First-principles data

* rhombohedral Cd$_2$InBiO$_6$ (R3, rhombohedral): r²SCAN effective mass of electrons 0.14 m_e
* monoclinic Sb$_8$Se$_5$STe$_6$ (Cm, monoclinic), under uniaxial strain of +3% in the [100] direction, other dimensions fixed: r2SCAN+D3(BJ) (remark: doubtful: the result may have an error that comes from the set-up or the analysis) effective mass of electrons 0.18 m_e
* monoclinic LaAuO$_2$ (P2/c, monoclinic): GGA-PBEsol effective mass of electrons 0.40 m_e
* Sc3Ga2N5 (I-4m2), -3.6% biaxial strain in the (001) plane: r²SCAN effective mass of electrons 0.92 m_e
* trigonal Na$_2$Nb$_2$Se$_3$Te (P3m1, trigonal): HSE effective mass of electrons 0.51 m_e
* triclinic C$_{10}$H$_8$Br$_2$Cl$_2$N$_2$Pt (P$\bar{1}$, triclinic): r²SCAN effective mass of electrons 3.25 m_e
* wurtz-stannite AgCd$_2$GaS$_4$: r²SCAN effective mass of electrons 0.17 m_e
* rhombohedral Bi$_6$O$_8$Se (R$\bar{3}$, rhombohedral), in the unit cell of Bi$_6$O$_8$S: r²SCAN effective mass of electrons 0.46 m_e
* InAl7As7P (Cm), at 6 GPa: GGA-PBEsol (remark: doubtful) effective mass of electrons 0.31 m_e
* C2HBr5 (Pnma), at 1.5 GPa: r2SCAN+D3(BJ) effective mass of electrons 1.14 m_e
* rhombohedral Ag$_2$TeBr$_6$ (R$\bar{3}$, rhombohedral): TM (remark: doubtful) effective mass of electrons 0.90 m_e
* trigonal Mg$_6$S$_2$SeTe$_3$ (P3m1, trigonal): GGA-PBEsol effective mass of electrons 0.22 m_e
* rhombohedral SbCr$_2$AlO$_6$ (R3, rhombohedral): HSEsol effective mass of electrons 0.69 m_e
* orthorhombic C$_{13}$H$_6$F$_3$I$_2$N (P2$_1$2$_1$2$_1$, orthorhombic), at p = 2 GPa: r2SCAN+D3(BJ) effective mass of electrons 3.57 m_e
* monoclinic RbLiH$_2$Br$_2$Cl$_2$ (C2, monoclinic), +1.2% uniaxial deformation along [010]: r²SCAN effective mass of electrons 0.44 m_e
* triclinic C$_4$H$_{12}$Br$_6$O$_4$Ta$_2$ (P$\bar{1}$, triclinic), (001) biaxial strain, ε = -3%: rVV10 (remark: doubtful) effective mass of electrons 4.74 m_e
* rhombohedral K$_2$PbMo$_2$O$_8$ (R$\bar{3}$m, rhombohedral), in the unit cell of Tl$_2$PbMo$_2$O$_8$: r²SCAN (remark: doubtful) effective mass of electrons 1.61 m_e
* orthorhombic LaAuSe$_2$ (Pnnm, orthorhombic): GGA-PBEsol effective mass of electrons 0.33 m_e
* monoclinic Lu$_2$AlNbO$_7$ (Cm, monoclinic): vdW-DF-cx (remark: doubtful) effective mass of electrons 2.56 m_e
* monoclinic C$_2$As$_2$F$_{12}$N$_2$Te$_4$ (P2$_1$/c, monoclinic), at p = 1 GPa: r2SCAN+D3(BJ) effective mass of electrons 1.96 m_e
* monoclinic Nb$_3$VO$_{10}$ (Pm, monoclinic): LAK effective mass of electrons 2.34 m_e
* monoclinic C$_{22}$H$_{12}$S$_2$ (P2$_1$, monoclinic), at p = 2 GPa: r2SCAN+D4 effective mass of electrons 1.76 m_e
* rhombohedral Mg$_2$PbZn$_2$Te$_5$ (R3m, rhombohedral): vdW-DF-C09 effective mass of electrons 0.84 m_e
* tetragonal B$_7$NP$_6$ (I$\bar{4}$m2, tetragonal): GGA-PBEsol effective mass of electrons 0.32 m_e
* orthorhombic Li$_2$MgCl$_2$Br$_2$ (Cmmm, orthorhombic): vdW-DF2 effective mass of electrons 0.34 m_e
* delafossite ScCuO2 (R-3m), +1.5% biaxial strain in the (0001) plane: HSE effective mass of electrons 0.69 m_e
* orthorhombic NaCa$_2$BiO$_5$ (Immm, orthorhombic): mBJ effective mass of electrons 0.95 m_e
* monoclinic Mg$_4$WTe$_3$O$_{16}$ (C2, monoclinic), (001) biaxial strain, ε = -3%: GLLB-SC effective mass of electrons 0.71 m_e
* Ba3Hf2O7 (I4/mmm): GGA-PBEsol effective mass of electrons 0.49 m_e
* orthorhombic RbTaCl$_6$ (Cmme, orthorhombic), at p = 2.5 GPa: r2SCAN+D3(BJ) (remark: doubtful) effective mass of electrons 2.03 m_e
* monoclinic AgGa$_2$S$_3$Cl (Cm, monoclinic): LDA effective mass of electrons 0.22 m_e
* tetragonal RbMgAgTe$_2$ (I$\bar{4}$m2, tetragonal): TM effective mass of electrons 0.18 m_e